Simulation summary

O vacancy near the interface of nitrided SiO2 on 4H-SiC(11-20), interface 1, depth 5.3 Å into a-SiO2, 2 silicon neighbors by DFT-HSE06 (remark: one site in one model; this method missed its lab check) => isotropic 29Si hyperfine parameter at the most spin-polarized atom in charge state +1 -1153.7 MHz